Calculated properties

monoclinic MgCdZnSe₃ (space group Cm, #8) | HSEsol | calculated min. direct gap 2.235 eV
monoclinic BeCuGaSe₃ (space group Cm, #8) | PBE0 | calculated min. direct gap 2.474 eV